Simulation summary

At the GGA-PBEsol level, rhombohedral CuSr2Si in R3m (using the Sr2CuGa cell parameters) (remark: doubtful: two programs disagree under PBEsol) shows a density of states N(E) averaged over approximately EF ± 0.2 eV of 0.777 states/eV per atom, a bare in-plane plasma frequency ωp,ab of 2.641 eV, an unscreened plasma frequency along c of 1.839 eV, an orientationally averaged ρλ figure of merit of 29.69 10⁻¹⁶ Ω m², a ρ0λ within the basal plane of 25.33 10⁻¹⁶ Ω m² and a ρλ product along [001] of 45.28 10⁻¹⁶ Ω m². According to r²SCAN, monoclinic Sc2YLa3Se3S3 in Cm (using the La3YLu2Se3S3 cell parameters) has an average nearest-neighbor distance of 2.765 Å and an average nearest-neighbor distance at the 6-coordinate Sc site of 2.748 Å. According to HSE06, Rb2SnH6 in P-3m1 (remark: without LO-TO splitting) has a highest phonon wavenumber at q = 0 (without LO–TO splitting) of 1598 1/cm. According to r²SCAN, cubic ScLiCs2Cl6 in Fm-3m (under an applied pressure of 1 GPa) (remark: without LO-TO splitting) has a highest phonon wavenumber at q = 0 (without LO–TO splitting) of 307 1/cm. According to WC, tetragonal Co2Sc3Mg in P4/mmm (remark: doubtful) has a density of states N(E) averaged over approximately EF ± 0.2 eV of 0.608 states/eV per atom and a spin polarisation in the vicinity of the Fermi level of 35.81 %. At the r²SCAN level, rhombohedral GaNbBr6 in R-3 shows an atomic volume of 31.7 Å³ per atom. According to rev-vdW-DF2, tetragonal AuZrGe2 in P4/nmm (remark: without LO-TO splitting) has a highest phonon wavenumber at q = 0 (without LO–TO splitting) of 207 1/cm. According to HSE06, monoclinic Zn6S5Te in Cm has a computed energy gap of 1.87 eV.